DFT results

[rev-vdW-DF2] atomic oxygen incorporated interstitially just below the (0001)-oriented Ru surface, O coverage 15.7 atoms/nm² (9 per cell), most weakly bound atom at its most stable site 2.15–4.3 Å below the surface, the rest staying adsorbed: Δz of O from the topmost clean-surface atoms (positive outward) = -2.64 Å, shortest d(O–Ru) = 1.89 Å, distance d_O–O to the nearest neighbouring O of the overlayer = 4.40 Å, O Bader charge = -0.92 e
[rev-vdW-DF2] O(ads) on the (Al,Ru)-terminated (110) face of RuAl, O at 1.3 at./nm², strongest binding site: Δz of O from the topmost clean-surface atoms (positive outward) = 1.09 Å, shortest d(O–Al) = 1.80 Å, shortest d(O–Ru) = 2.03 Å, O Bader charge = -1.15 e